{"formula": "reaction MoOCl4(g) + 3 H2(g) → Mo(s) + 4 HCl(g) + H2O(g)", "xc": "RPBE//rev-vdW-DF2", "remark": "this method missed its lab check, putting depositions too far uphill", "E_elec(products) − E_elec(reactants) [eV]": 0.68, "ΔG_rxn (200 °C, each gas at 1 bar) [eV]": 0.03, "ΔG_rxn (300 °C, each gas at 1 bar) [eV]": -0.14, "ΔG_rxn (400 °C, each gas at 1 bar) [eV]": -0.30}
{"formula": "the reaction Rh(acac)(CO)2(g) + 3/4 chd(g) → Rh(s) + 5/4 C6H6(g) + 4 CO(g) + 11/4 H2(g)", "case": "acac: acetylacetonate, chd: 1,3-cyclohexadiene", "xc": "RPBE//rev-vdW-DF2", "remark": "this method missed its lab check, putting depositions too far uphill", "E_elec(products) − E_elec(reactants) [eV]": 3.77, "ΔG_rxn (200 °C, each gas at 1 bar) [eV]": -1.07, "ΔG_rxn (300 °C, each gas at 1 bar) [eV]": -1.90, "ΔG_rxn (400 °C, each gas at 1 bar) [eV]": -2.74}
{"formula": "reaction Ru(tmm)(CO)3(g) + 11 H2O(g) → Ru(s) + 7 CO2(g) + 14 H2(g)", "case": "tmm: trimethylenemethane", "xc": "optB88-vdW//rev-vdW-DF2", "remark": "this method missed its lab check, putting depositions too far uphill", "E_elec(products) − E_elec(reactants) [eV]": 3.16, "ΔG_rxn (200 °C, each gas at 1 bar) [eV]": -3.69, "ΔG_rxn (300 °C, each gas at 1 bar) [eV]": -4.61, "ΔG_rxn (400 °C, each gas at 1 bar) [eV]": -5.57}